According to r²SCAN+rVV10, a 2-atom Pd nanocluster on a single-layer 1T-SnS2 nanosheet (most stable structure located, not reacted with the substrate) (remark: this method missed its lab check; rests on an intact structure that is metastable against reacting with the surface; this method wrongly makes the bulk metal magnetic; the flat form isn't level) has an energy per atom relative to the bulk metal of 1.17 eV.